Calculated properties

OH-covered Cu2O(100) (5.6 bridging OH per nm²), a model for native Cu oxide, reaction O-H* + HfCl4 → O-HfCl3* + HCl, 1.43 nm² surface unit cell by optB88-vdW//r2SCAN+rVV10 (remark: r2SCAN+rVV10 missed its lab check on barriers) => activation barrier (from the adsorbed state) 0.86 eV, transition-state energy (relative to the separated reactants) -0.68 eV
gaseous InCl3(thf)⁺, doublet, cation of: trichloro(tetrahydrofuran)indium by ωB97X-D3(BJ) => highest Hirshfeld spin population on one Cl atom 0.50, Hirshfeld spin population on the tetrahydrofuran ligand 0.00
an isolated pair of neutral Be and N atoms, lowest electronic state found, relative to the separate atoms by scalar-relativistic Hartree-Fock (remark: not checked against measurements) => interaction energy (0.05 Å apart) 5950.5 eV, interaction energy (0.07 Å apart) 3833.2 eV, interaction energy (0.1 Å apart) 2332.5 eV, interaction energy (0.125 Å apart) 1670.7 eV, interaction energy (0.15 Å apart) 1246.8 eV, interaction energy (0.2 Å apart) 745.5 eV
amorphous InGaZnO4 quenched at 270 K/ps, O atom (bonded to 1 In, 1 Ga and 2 Zn; to 1 Ga and 2 Zn without the defect; 3.12 Å from the defect) at interstitial H (charge -1; as a hydroxyl; nearest metals Ga at 2.4 Å, In at 2.6 Å, In at 2.6 Å, Zn at 3.0 Å and Ga at 3.2 Å) by DFT-r2SCAN (remark: such values missed their lab check; a learned potential made the glass; it may ionize in a larger cell; metals trap two of the electrons, and in HSE06 such forms are almost never as stable as charge +1; includes a lasting rearrangement of the glass) => quadrupole coupling C_Q of ¹⁷O -3.63 MHz, field-gradient asymmetry η 0.72
AlN(10-10) with all Al on-top sites singly occupied by NH2 and all N on-top sites by H, band of the C-H stretch of CH2 bonded to C and N (the 3rd highest in wavenumber of 3 such; 4 modes per cell) at the reacting site after the step N-H* + Hf(NEtMe)4 → N-Hf(NEtMe)3* + HNEtMe, 0.9 nm² supercell by DFT-PBEsol (remark: not checked against measurements; the product may have lower forms; rough, from few k-points) => infrared intensity (per cell, summed over both in-plane directions) 640 km/mol
wurtzite AlN with Zn on 25% of the cation sites and Zr on 25% of the cation sites, stress-free, one quasi-random Al24Zn12Zr12N48 cell, uniform polarization reversal through the layered hexagonal structure by DFT (LDA) (remark: not checked against measurements) => switching barrier 94.7 meV per formula unit, energy of the reversed state relative to the start, with the dopants left in place -4.1 meV per formula unit, spontaneous polarization (half the charge switched along c) 107.2 μC/cm²
amorphous-phase Ga2O3, O atom (bonded to 3 Ga; 2.75 Å from the defect) at an O vacancy (charge +2; the missing O was bonded to 3 Ga; nearest metals Ga at 2.1 Å, Ga at 2.1 Å, Ga at 2.3 Å, Ga at 2.7 Å and Ga at 3.1 Å) by HSE06 on r2SCAN geometries (remark: such values missed their lab check; a learned potential made the glass) => quadrupole coupling C_Q of ¹⁷O 6.28 MHz
isolated neutral Te–Os atom pair, lowest-lying state found, central collision (b = 0), energy in the centre-of-mass frame by scalar-relativistic CCSD(T) (remark: not checked against measurements; lacks spin-orbit coupling, which matters here) => distance of closest approach (at 1 eV) 1.949 Å, distance of closest approach (at 3 eV) 1.875 Å, distance of closest approach (at 10 eV) 1.721 Å, distance of closest approach (at 30 eV) 1.524 Å, distance of closest approach (at 100 eV) 1.263 Å